First-principles data

Q: What does r2SCAN+SOC give for MoSb4V in Cm?
A: The density of states within about 0.2 eV of the Fermi energy is 0.474 states/eV per atom.